DFT results

Within HSE06, orthorhombic WNi in Pmma is found to have a lowest zone-center optical phonon frequency (negative if imaginary) of 40.41 cm⁻¹.
W3ReO12 in Cm was studied in r2SCAN, where its avg. NN distance at the Re site (3 neighbors) equals 1.832 Å.
tetragonal CsLi2Cl3 in P-4m2 (on the lattice of CsLi2Br3) was studied in HSE06, where its calculated Eg equals 6.11 eV.
orthorhombic Ti6Fe5Al in Immm was studied in r2SCAN (remark: doubtful: it includes the strain energy of another functional's geometry), where its formation energy equals -0.22 eV/atom.
Within vdW-DF-cx, trigonal PbZn7O8 in P3m1 is found to have a me* of 0.63 mₑ.
Within SCAN, orthorhombic CdMgSeTe in Pmn2_1 is found to have a formation energy of -0.92 eV/atom.
Within PBEsol, monoclinic CHN5O3 in Cc (remark: doubtful: it includes the strain energy of another functional's geometry) is found to have a formation energy of -0.03 eV/atom.
tetragonal Y3Ta2N5O2 in I4/mmm (on the lattice of La3Ta2N5O2) was studied in HSE06, where its calculated Eg equals 1.14 eV.
Within rev-vdW-DF2, tetragonal Ni5AlSe2 in I4/mmm (remark: without LO-TO splitting) is found to have a top zone-centre optical mode of 329 cm⁻¹.
Within r2SCAN, monoclinic Cd4SSe3 in C2/m is found to have an atomic volume of 22.4 Å³/atom.
Within PET-OMat-S (machine-learned potential), FeNiSn in F-43m is found to have a formation energy of 0.05 eV/atom.
hexagonal MgSc2N in P6_3/mmc was studied in MS1, where its density of states within about 0.2 eV of the Fermi energy equals 0.902 states/eV per atom.
NiCo4Pd in P3m1 (on the lattice of PtCo4Pd) was studied in r2SCAN, where its density of states within about 0.2 eV of the Fermi energy equals 0.745 states/eV per atom, its spin polarisation near the Fermi level equals -65.17 % and its maximum site-projected spin moment equals 2.106 Bohr magnetons.
cubic MgHfNi4 in F-43m (-2.4% biaxial strain in the (001) plane) was studied in PET-MAD-S 1.6 (machine-learned potential), where its atomic volume equals 12.5 Å³/atom.
rhombohedral Nb6Pd7 in R-3m was studied in PET-OMat-S (machine-learned potential), where its lowest zone-center optical phonon frequency (negative if imaginary) equals 50.85 cm⁻¹.
C22H32Te4 in P-1 was studied in PBEsol+D3(BJ), where its calculated direct gap Eg,dir equals 0.671 eV.